DFT results

When BaNi2Ge in R-3m, no. 166 is calculated with r²SCAN, the CIELAB lightness L* is 74, the CIE 1976 a* coordinate is 1, the CIE 1976 b* coordinate is 2 and the chroma (C*ab) is 3.

We ran r²SCAN on HfNiIr in P63/mmc and found that its CIELAB lightness L* is 77, its CIE 1976 a* coordinate is -3, its CIE 1976 b* coordinate is 6 and its chroma (C*ab) is 6.

We ran r²SCAN on Ti5C3As2 in R-3m, no. 166 and found that its CIELAB lightness L* is 75, its CIE 1976 a* coordinate is 3, its CIE 1976 b* coordinate is 1 and its chroma (C*ab) is 3.

We ran r²SCAN on Au2AgGe in Fm-3m, no. 225 and found that its CIELAB lightness L* is 84, its CIE 1976 a* coordinate is -3, its CIE 1976 b* coordinate is -4 and its chroma (C*ab) is 5.

When Y6Sb3As2Se in C2/m, no. 12 is calculated with r2SCAN+rVV10, the CIELAB lightness L* is 67, the CIE 1976 a* coordinate is 1, the CIE 1976 b* coordinate is 2 and the chroma (C*ab) is 2.

We ran r²SCAN on TaRhPtCu in I-4m2, no. 119 and found that its CIELAB lightness L* is 77, its CIE 1976 a* coordinate is -2, its CIE 1976 b* coordinate is -2 and its chroma (C*ab) is 3.

We ran r²SCAN on Y3ScPd2 in Immm, no. 71 and found that its CIELAB lightness L* is 75, its CIE 1976 a* coordinate is 5, its CIE 1976 b* coordinate is 9 and its chroma (C*ab) is 10.

We ran r²SCAN on TiCoNiGe in I-4m2 and found that its CIELAB lightness L* is 76, its CIE 1976 a* coordinate is 2, its CIE 1976 b* coordinate is 0.00 and its chroma (C*ab) is 2.

When YIrCu in Imma, no. 74 is calculated with r²SCAN, the CIELAB lightness L* is 81, the CIE 1976 a* coordinate is -1, the CIE 1976 b* coordinate is 2 and the chroma (C*ab) is 3.

When SrMgGaGe2 in I-4m2 is calculated with r²SCAN, the CIELAB lightness L* is 78, the CIE 1976 a* coordinate is -2, the CIE 1976 b* coordinate is -3 and the chroma (C*ab) is 3.

When TiRhIrIn in F-43m, no. 216 is calculated with r²SCAN, the CIELAB lightness L* is 74, the CIE 1976 a* coordinate is 7, the CIE 1976 b* coordinate is -4 and the chroma (C*ab) is 8.

When V5Ru2 in C2/m, no. 12 is calculated with r²SCAN, the CIELAB lightness L* is 82, the CIE 1976 a* coordinate is 1, the CIE 1976 b* coordinate is -1 and the chroma (C*ab) is 1.